According to DFT-r2SCAN, GaIn3Ca [C2/m] has an average Bader volume per Ca atom of 15.5 Å3, an average Bader volume per In atom of 28.5 Å3 and an average Bader volume per Ga atom of 24.1 Å3.